Computed values

We ran HSE on beta-manganese monosulfide (F-43m) and found that its calculated minimum vertical gap between the valence and conduction bands is 3.34 eV.
When ordered Ga0.25Al3.75CO4 (Pm) is calculated with HSE, the calculated SOC-corrected band gap is 5.10 eV.